Computed values

| Formula | Space group | Case | Theory | Remark | Directionally averaged hole effective mass (harmonic mean) [mₑ] |
|---|---|---|---|---|---|
| Al1 La1 O6 Sc1 Y1 | R3, no. 146 | uniaxially strained by -0.5% along [11-20] | DFT-PBEsol | doubtful | 1.795 |
| La1 Lu1 S3 | Pnma, no. 62 | - | DFT (r2SCAN) | - | 0.527 |
| Hg1 Mg1 S2 | Pmc2<sub>1</sub>, no. 26 | - | SCAN | - | 0.538 |
| ScAlCl6 | - | sheet, +1.5% biaxial strain in its plane | DFT-PBEsol | doubtful | 1.508 |